DFT results

Mg2AuGaSe4 (No. 121) (external pressure of 6 GPa) was studied in PET-OMat-S+D3(BJ) (machine-learned potential), where its volume equals 22.9 Å³/atom. YLuB2 (No. 2) was studied in PBEsol, where its volume equals 16.9 Å³/atom. Within WC, ZrTi2Si6 (C222) is found to have a volume of 14.8 Å³/atom. Within SevenNet-0+D3(BJ) (machine-learned potential), wurtzite-derived Zn2PN3 ((010) biaxial strain, ε = -1%) is found to have a volume of 10.4 Å³/atom. In2Ga2PAs3 (P3m1) (at 6 GPa) was studied in HSE06, where its volume equals 23.1 Å³/atom. Within PET-OMAD-S (machine-learned potential), Ca2MgTe3 (Cmcm) is found to have a volume of 36.0 Å³/atom. Hf3NbBi2P2 (No. 156) was studied in HSE06, where its volume equals 20.6 Å³/atom. Within SOGGA11, ordered MgSe0.5Te0.5 (No. 166) (ε_[1-100] = +1%, uniaxial) is found to have a volume of 23.2 Å³/atom.